First-principles data

| Crystal | Symmetry | System | Method | Remark | in-plane (⊥ c) lattice thermal conductivity at 300 K [W/(m K)] | c-axis lattice thermal conductivity κL at 300 K [W/(m K)] |
|---|---|---|---|---|---|---|
| wurtzite BeO | P6₃mc, No. 186 | Sb_Be center, 1×10²⁰ cm⁻³ of defects in the +1 charge state, neglecting phonon-carrier scattering | r2SCAN + T-matrix and Boltzmann transport | this method missed its lab check on dopants that give free carriers; the defect's scattering is probably a little low | 104 | 111 |